DFT-PBEsol run on monoclinic PdSr₂I in P2₁/m finished: density of states within about 0.2 eV of the Fermi level = 0.412 states/eV per atom
BEEF-vdW run on orthorhombic PbNa₂I₄ in Imma finished: volume = 40.5 Å³ per atom